DFT results

## (010) PdSeS surface (No. 14), 11.4-Å-thick slab
vdW-DF2 results
work function: 4.98 eV

## (0001) hcp lutecium surface, 16.4-Å-thick slab
DFT (PBE) results
work function: 3.35 eV
experimental value: Lu (P63/mmc): work function 3.14 eV (thermionic)

## Zr2Rh2BiSb (R3m), (11-20) surface, 6.8 Å film
DFT (PBE) results
work function: 3.94 eV

## (010) TaW surface (No. 65), 9.2-Å-thick slab
DFT (PBE) results
work function: 4.75 eV